First-principles data

- Pt2Ca5 in No. 2, scandium dopant on a calcium site (10-fold site), substituted fraction x = 1/20: DFT-r2SCAN a 6.663 angstrom, unit-cell edge length b 7.594 angstrom, cell length c 8.628 angstrom, mean dopant-site bond length (CN = 2) 2.658 angstrom, volume change per atom -1.135 %
- (110)-oriented Zn5Ag4Pd surface in No. 123, 8.8 Å thick film: HSE12s electronic density of states near the Fermi level (within about 0.2 eV) 0.290 states/eV per atom